GaBaON (space group Pbca, No. 61) by r²SCAN => magnetic moment 0.00 μ_B/atom
VO₅S (space group C2, No. 5) by r²SCAN+U (remark: the magnetic order is undecided) => largest site-resolved magnetic moment 0.73 μ_B, magnetization 0.15 T, lowest energy among non-FM spin configurations, referenced to FM 0.0 meV per magnetic atom
NaLaSn₂P₄S₁₂ (space group P1, No. 1) by at 0 K, r²SCAN => max. clamped EO coefficient rij 13.50 pm/V, maximum clamped n³r/ε (ε along the applied field) 12.05 pm/V, clamped (n³r)_max 208.5 pm/V
CaMnSi2O6 (space group C2/c) by r²SCAN+U, with HSE06's ε∞ => maximum zone-center phonon frequency with LO-TO splitting 1133 cm⁻¹, reciprocal effective permittivity for polarons (1/ε∞ − 1/ε0) 0.225